Calculated properties

According to r2SCAN, an In atom (neighbours O at 2.05, 2.11, 2.19, 2.23 and 2.34 Å; H at 2.13 Å; nearest metal Zn at 3.01 Å; 2.13 Å from the defect) at an O vacancy holding one H (charge 0; as H on metal; the missing O was bonded to 2 In and 1 Zn; nearest metals In at 2.1 Å, Zn at 2.2 Å, In at 2.4 Å, Ga at 3.1 Å and Ga at 3.8 Å) in low-density amorphous InGaZnO₄ (4.75 g/cm³) (remark: a learned potential made the glass; it may ionize in a larger cell; this form is never the stable one in HSE06) has a s-like net spin within the atom's PAW radius of 0.005 electrons, a np↑ − np↓ within the atomic PAW sphere of 0.006 electrons and a local d spin magnetization in the PAW sphere of 0.002 electrons.